crystal & case & theory & distance from central Lu to ligand C [angstrom] & θ_C-Lu-C [°] \\
\hline
gaseous LuMe3⁻ & doublet, anion of: trimethyllutetium & ωB97X-D3(BJ) & 2.340 & 106 \\